(010) WSb₂S surface (C2/m), film thickness 7.9 Å | DFT (LDA) (remark: doubtful: it includes the strain energy of another functional's geometry) | surface energy 1.15 J/m²
(100) KLiZnTe₂ surface (C2/m), film thickness 12.0 Å | DFT-PBEsol | surface energy 0.32 J/m²
(112̄0) PtAg₃ surface (R3̄m), film thickness 4.2 Å | HISS (remark: doubtful: it includes the strain energy of another functional's geometry) | surface energy 1.25 J/m²
Ti2Ta2Ru3Cu (R3m), (11-20) surface, 6.6 Å film | r²SCAN+D3(BJ)-ATM (remark: doubtful: it includes the strain energy of another functional's geometry) | surface energy 2.54 J/m²
TaRh2 (Pnma), (001) surface, 16.5 Å film | DFT-HSE06 (remark: doubtful: it includes the strain energy of another functional's geometry) | surface energy 2.46 J/m²
(110) TiTaWAl surface (F4̄3m), film thickness 4.5 Å | PET-OMat-S (machine-learned potential) | surface energy 2.12 J/m²
YPt5Al2 (I4/mmm), (100) surface, 10.2 Å film | optB88-vdW (remark: doubtful: it includes the strain energy of another functional's geometry) | surface energy 1.85 J/m²
(001) La₂NTe surface (P4/nmm), film thickness 9.3 Å | DFT-HSE06 (remark: doubtful: it includes the strain energy of another functional's geometry) | surface energy 0.31 J/m²